Calculated properties

L12 CdPt₃
functional: MACE-MPA-0 (machine-learned potential)
Voigt–Reuss–Hill shear modulus: 58.03 GPa
E_Hill: 156.4 GPa
single-crystal elastic constant C11: 220.6 GPa
single-crystal elastic constant C12: 145.7 GPa
single-crystal elastic constant C44: 77.83 GPa
Poisson's ratio (Voigt–Reuss–Hill average): 0.347

C₂NbTa (P6̄m2, no. 187)
functional: PET-OMAD-S (machine-learned potential)
Voigt–Reuss–Hill shear modulus: 189.2 GPa
E_Hill: 467.3 GPa
single-crystal elastic constant C11: 498.9 GPa
single-crystal elastic constant C12: 151.9 GPa
single-crystal elastic constant C13: 192.8 GPa
single-crystal elastic constant C33: 585.2 GPa

ZnTe (F-43m)
functional: PBEsol
Voigt–Reuss–Hill shear modulus: 24.30 GPa
E_Hill: 62.81 GPa
single-crystal elastic constant C11: 71.22 GPa
single-crystal elastic constant C12: 39.91 GPa
single-crystal elastic constant C44: 32.64 GPa
experiment: shear modulus = 23 GPa (polycrystal, 298 K), Young's modulus = 60 GPa (polycrystal, 298 K), C11 = 71.3 GPa (cubic), C12 = 40.7 GPa (cubic), C44 = 31.2 GPa (cubic)

AgF₆KSn (F4̄3m, no. 216)
functional: PBE+D3(BJ)
Voigt–Reuss–Hill shear modulus: 6.62 GPa
E_Hill: 18.75 GPa
single-crystal elastic constant C11: 67.06 GPa
single-crystal elastic constant C12: 22.08 GPa
single-crystal elastic constant C44: 1.95 GPa